DFT (LDA) gives a neutral Ga monovacancy (site 3 of 3) in InGaPAs in Pm, No. 6 (simulation box of 24 atoms) a computed energy gap between occupied and unoccupied states of 0.000 eV. hybrid DFT (HSE06) predicts that a neutral As monovacancy (site 3 of 4) in In₂GaAs₂Sb in P1, No. 1 (simulation box of 36 atoms) has a computed energy gap between occupied and unoccupied states of 0.000 eV. HSE06+D3(BJ) predicts that HfZrSe₃Te in Pm, No. 6 has a computed energy gap between occupied and unoccupied states of 0.096 eV. DFT (LDA) predicts that a neutral Sn interstitial in Ag₂SnTe₃ in Cc, No. 9 (simulation box of 36 atoms) has a computed energy gap between occupied and unoccupied states of 0.055 eV.